Calculated properties

crystal	symmetry	functional	result
orthorhombic GaCsS2	I222, no. 23	HSE06 hybrid DFT	calculated band gap 4.01 eV
orthorhombic FeHfP	Pnma, no. 62	GGA-PBE	formation energy per atom -1.04 eV/atom
IrVO4	Cmcm	r2SCAN+U	net magnetization 0.00 μ_B/atom
tetragonal V2H	P4_2, no. 77	r2SCAN meta-GGA	formation energy per atom -0.13 eV/atom